Calculated properties

Task: estimate the vdW-DF3-opt1 result for the (100) surface of TaNi4Ga [C2/m] (4.2 Å film) (remark: doubtful: it includes the strain energy of another functional's geometry).
Answer: surface energy 2.10 J/m²

Q: What does DFT (PBEsol) give for a film, in (11-20) orientation, of NiCoFe3 (about 7 Å thick, with Ru for the outermost Fe) (remark: doubtful)?
A: The mean distance to the nearest neighbour is 2.387 Å, the height between the outermost atoms is 6.069 Å and the distance from a replaced site to the nearest atom of the rest of the film is 2.383 Å.

Q: What does rev-vdW-DF2 give for a neutral Pt vacancy in MgTiPtPd [F-43m] (32-atom cell, from the pure elements) (remark: doubtful: it includes the strain energy of another functional's geometry)?
A: The formation energy is 2.51 eV.

Task: estimate the DFT (r2SCAN) result for the neutral Hg vacancy (V_Hg) in SnHgBaS4 [No. 40] (28-atom cell).
Answer: net spin moment of the cell 1.917 μB and largest spin moment on one atom 0.382 μB

Task: estimate the optPBE-vdW result for a Na atom occupying an Ag lattice site (Na_Ag) (site 1 of 2) in BiAg3Se4 [No. 121] (1 in 12) (remark: doubtful: it includes the strain energy of another functional's geometry).
Answer: substitution energy -1.43 eV

Task: estimate the DFT (PBEsol) result for the neutral Co vacancy (V_Co) in CoIr [No. 141] (36-atom cell) (remark: doubtful).
Answer: net spin moment of the cell 13.72 μB

Task: estimate the DFT (PBEsol) result for a neutral H interstitial in Mn2O3 [Ia-3] (40-atom cell).
Answer: calculated gap between filled and empty levels 0.000 eV

Task: estimate the PBEsol+DMFT result for the (001) facet of RhMnP [No. 62] (7.0 Å film).
Answer: calculated band gap 0.00 eV

Q: What does PBEsol+DMFT give for NiSb2 [No. 205]?
A: The calculated band gap is 0.00 eV.

Task: estimate the r²SCAN+SOC result for the (11-20) surface of IrAg2CuAl4 [P3m1] (4.2 Å film) (remark: doubtful: it includes the strain energy of another functional's geometry).
Answer: surface energy 1.27 J/m²

Task: estimate the hybrid DFT (HSE06) result for the (11-20) facet of NiY2As2 [No. 194] (4.0 Å film).
Answer: calculated smallest direct gap 1.250 eV

Q: What does HSE12s give for CaScMg4Cu4 [P-1]?
A: The density of states within about 0.4 eV of the Fermi level is 0.468 states/eV per atom.